DFT results

r2SCAN meta-GGA run on KLiN2Sn (space group P-4m2), (100)-plane biaxial strain: +1%, cell clamped out of plane finished: mean electron mass = 0.21 m_e
DFT (PBE) run on FeNi3PtRu3 (space group P-4m2) finished: energy of formation = 0.06 eV/atom
DFT (PBE) run on HfSTe, 2D slab, +1% in-plane biaxial strain finished: mean distance to the nearest neighbour = 2.673 Å, height between the outermost atoms = 3.157 Å, shortest distance from Te to its first shell of neighbours = 2.911 Å, longest distance from Te to its first shell of neighbours = 2.911 Å
RPBE run on TiW (space group Pm-3m), +2.4% uniaxial strain along [111] finished: density of states within about 0.2 eV of the Fermi level = 1.746 states/eV per atom, mean Fermi velocity = 4.249 10⁵ m/s, energy relative to the unstrained cell = 4.443 meV/atom, uniaxial stress, positive in tension = 3.602 GPa
HSE06@PBE run on Cl6CsRbZr (space group F-43m), uniaxial [110] strain of -1.6% finished: theoretical smallest direct gap = 5.338 eV
DFT (PBEsol) run on Hf3ZrO8 (space group I-42m), -1% uniaxial strain along [001] finished: mean transverse strain = 0.114 %
rVV10 run on ScGe2InTe5 (space group P3m1) finished: density = 5.741 g/cm³, mean distance to the nearest neighbour = 2.947 Å, lattice constant a = 4.278 Å, lattice constant c = 17.20 Å, mean distance from the In site to its 6 nearest neighbours = 3.095 Å
DFT-LDA run on CdZn3Te4 (space group P3m1), +2.4% biaxial strain in the (0001) plane finished: mean electron mass = 0.07 m_e
r2SCAN meta-GGA run on Cu3PSb (space group Pmm2) (remark: doubtful) finished: density of states within about 0.2 eV of the Fermi level = 0.331 states/eV per atom
rev-vdW-DF2 run on BiGe2Sb3Te8 (space group Pm), (001) biaxial strain, ε = -1.6% finished: theoretical band gap = 0.16 eV
rev-vdW-DF2 run on GeBiSbS4 (space group R3m) finished: volume = 22.8 Å³/atom
HSE06 hybrid DFT run on KAlTi2O6 (space group P4/mmm) finished: theoretical band gap = 2.28 eV
MACE-MPA-0 (machine-learned potential) run on KLaO6Ti2 (space group Fm-3m) finished: volume = 12.1 Å³/atom
CHGNet 0.3.0 (machine-learned potential) run on Ca2Mn2N (space group P4/mmm), (001) biaxial strain, ε = +1% finished: energy relative to the unstrained cell = 0.985 meV/atom, mean in-plane stress, positive in tension = 0.819 GPa
r2SCAN+D3(BJ) run on HfPtSe4 (space group P2/m), (100)-plane biaxial strain: +1%, cell clamped out of plane finished: mean distance to the nearest neighbour = 2.571 Å, shortest distance from Hf to its first shell of neighbours = 2.664 Å, longest distance from Hf to its first shell of neighbours = 2.675 Å
PBEsol+D3(BJ) run on Hg2BiBr (space group R-3m) finished: density of states within about 0.2 eV of the Fermi level = 0.461 states/eV per atom, mean Fermi velocity = 5.867 10⁵ m/s
DFT (PBEsol) run on rock-salt lanthanum monotelluride (space group Fm-3m), (110)-plane biaxial strain: +1.5%, cell clamped out of plane finished: density of states within about 0.2 eV of the Fermi level = 0.706 states/eV per atom, mean Fermi velocity = 6.313 10⁵ m/s, energy relative to the unstrained cell = 6.026 meV/atom, mean in-plane stress, positive in tension = 1.934 GPa
DFT (PBEsol) run on vacancy-ordered double perovskite Rb2SnCl6 (space group Fm-3m) finished: mean electron mass = 0.48 m_e
DFT (PBEsol) run on NdO2 (neodymium dioxide) (space group Fm-3m), at p = 4 GPa finished: volume = 12.4 Å³/atom
BLYP run on HgNaP (space group P63mc) finished: lowest optical phonon at the zone centre (negative if imaginary) = 18.32 cm⁻¹
PBEsol+D3(BJ) run on GeSiSn2 (space group P3m1), at p = 4.5 GPa finished: theoretical band gap = 0.00 eV
rSCAN run on Y3AlO6 (space group R3) (remark: doubtful: it includes the strain energy of another functional's geometry) finished: energy of formation = -3.69 eV/atom
PBE+U run on MgFeV2O6 (space group P1) finished: energy of formation = -2.42 eV/atom
DFT-LDA run on GeSc2Te4 (space group I-4m2) finished: volume = 27.4 Å³/atom